DFT results

HfO<sub>8</sub>SiZr<sub>2</sub> in Cmmm, on the lattice of Zr2TiSiO8; PBE; mean distance to the nearest neighbour 1.905 Å; mean distance from the Hf site to its 6 nearest neighbours 2.077 Å
CuO<sub>2</sub>Sn, 2D form, +2.4% biaxial strain in its plane; PET-OMAD-S (machine-learned potential); lowest optical phonon at the zone centre (negative if imaginary) 151.0 cm⁻¹
CrMo<sub>7</sub>N<sub>8</sub> in Cm; PBE; lattice constant a 9.917 Å; lattice constant b 5.716 Å; lattice constant c 5.598 Å; density 8.747 g/cm³; mean distance to the nearest neighbour 2.119 Å; β of the conventional cell 90.07 °
LaZr3Si4 in Pm, -2.25% biaxial strain in the (001) plane; PBE; density of states within about 0.2 eV of the Fermi level 0.450 states/eV per atom; energy relative to the unstrained cell 11.97 meV/atom; mean in-plane stress, positive in tension -4.399 GPa